First-principles data

[HSE06+BSE] BaAl2O4 [P6322]: n(589 nm) with excitonic effects = 1.792 [observed: BaAl2O4 (P63): refractive index 1.683 (at 589 nm)]
[r2SCAN] Cr5Te [Cmmm, #65], at 8 GPa (remark: without LO-TO splitting): top zone-centre optical mode = 340 cm^-1
[LDA] In5AsSb4 [R3m]: formation energy per atom = -0.1 eV/atom
[r2SCAN] Al2GaP3 [Imm2, #44], +1% biaxial strain in the (001) plane: mean atomic volume = 21 Å³ per atom
[HSE06] K3TeH [Pm-3m, #221]: calculated energy band gap = 3.9 eV
[r2SCAN] NiAs-type AlP [P63/mmc, #194], at 8 GPa: mean atomic volume = 15 Å³ per atom
[PBEsol+DMFT] SrCaPd2O6 [Amm2]: max. long-lived d moment (PM state) = 0.036 μ_B, largest instantaneous d-shell magnetic moment = 1.112 μ_B
[r2SCAN] CsK2F3 [P-3m1]: lowest optical phonon frequency at Γ (imaginary shown as negative) = 60.88 cm^-1, mean electronic dielectric constant ε∞ = 2.091, mean long-wavelength refractive index = 1.446, ne − no = -0.014
[PBEsol] Sn3TiS5Se3 [R3m, #160]: lowest optical phonon frequency at Γ (imaginary shown as negative) = -34.47 cm^-1
[HSE06] PtWV6 [I4/mmm, #139]: average DOS within approximately ±0.2 eV of the Fermi level = 0.418 states/eV per atom, Voigt–Reuss–Hill shear modulus = 89.63 GPa, Hill Young's modulus EH = 239.9 GPa, C11 = 370.4 GPa, C12 = 215.9 GPa, C13 = 158.4 GPa
[PBEsol] Al3NiW2 [R-3m, #166], -3% uniaxial strain along [0001] (remark: without LO-TO splitting): top zone-centre optical mode = 593 cm^-1
[r²SCAN+D3(BJ)] ScBrI2 [C2/m, #12], at 6 GPa: mean atomic volume = 29 Å³ per atom
[PBEsol] GaRbBr6 [P1, #1]: formation energy per atom = -1.1 eV/atom
[r2SCAN] Be4Li2NaKSb2P2 [Cm, #8]: mean atomic volume = 19 Å³ per atom
[LDA] Zn4Cd4S5Se3 [P3m1, #156]: reciprocal of the direction-averaged inverse hole effective mass = 0.266 m_e
[r2SCAN] Hf2SiO [P63/mmc], +1% biaxial strain in the (0001) plane: lowest optical phonon frequency at Γ (imaginary shown as negative) = 60.09 cm^-1
[HSE06] MoAl2Ba3O9 [P-3m1, #164], at 4 GPa: lattice constant a = 5.522 Å, cell length c = 6.789 Å, D_calc = 6.537 g/cm3, average nearest-neighbor distance ⟨dNN⟩ = 2.062 Å, shortest O–neighbor distance in the first coordination shell = 1.864 Å, longest O–X distance (X = first-shell neighbor) = 2.096 Å
[r2SCAN] Al4In2P5As [P3m1, #156]: D_calc = 3.474 g/cm3, average nearest-neighbor distance ⟨dNN⟩ = 2.409 Å, lattice constant a = 3.995 Å, cell length c = 19.62 Å, average As-site bond length (4 nearest neighbors) = 2.495 Å
[r2SCAN] ZnTl2F4 [I4/mmm, #139] (remark: without LO-TO splitting): top zone-centre optical mode = 394 cm^-1
[HSE06] Ag4Ge2S4TeSe [Cm]: mean atomic volume = 25 Å³ per atom
[PBEsol] GaCuHf4 [I422, #97], on the lattice of Ta4CuGa: calculated energy band gap = 0.0 eV
[PET-OMAD-S (machine-learned potential)] Cr3Si-type Mo3Si (remark: without LO-TO splitting): top zone-centre optical mode = 340 cm^-1
[r2SCAN] Al3CuNiCo [P3m1, #156]: ρλ product along [001] = 14.84 10⁻¹⁶ Ω m²
[PBEsol+D3(BJ)+SOC] BeCd3Se4 [I-42m]: calculated smallest direct gap = 0.848 eV
[PET-MAD-S 1.6 (machine-learned potential)] TlCs3F4 [R3m, #160], +2% biaxial strain in the (0001) plane: strain-induced change in total energy = 1.843 meV per atom, half-trace of the in-plane stress tensor (compression negative) = 0.551 GPa
[r2SCAN] BaAu2Ni [R-3m]: mean atomic volume = 24 Å³ per atom
[PBEsol] Ca4PNBr2 [P2/m, #10]: calculated energy band gap = 1.2 eV
[SevenNet-0 (machine-learned potential)] Al3Ga2O8 [C2/m, #12], +2% biaxial strain in the (010) plane, other dimensions held (remark: without LO-TO splitting): top zone-centre optical mode = 678 cm^-1
[PET-MAD-S 1.6+D3(BJ) (machine-learned potential)] ZnCd3Te4 [R3m, #160]: K0 = 42 GPa
[PBEsol] Cd3MgO4 [I4/mmm, #139]: mean atomic volume = 12 Å³ per atom
[r2SCAN] Sc2P [P4/nmm, #129]: room-temperature resistivity = 42 μΩ-cm
[HSE06] CuAu-ordered GaAlN2 [P-4m2]: calculated smallest direct gap = 4.178 eV